Computed values

BF₂* → BF* + F* on Mo(111); RPBE//rev-vdW-DF2 (remark: not checked against measurements); ΔE of reaction with adsorbates at infinite separation: -0.49 eV
cyclo[CH(CH₂CH₃)CH₂CH₂CH₂CH₂]* on Ir(111); rev-vdW-DF2 (remark: this method missed its lab check); ΔE_ads (negative for stable adsorption): -0.87 eV; formation energy w.r.t. CH₄(g) + H₂(g): 3.76 eV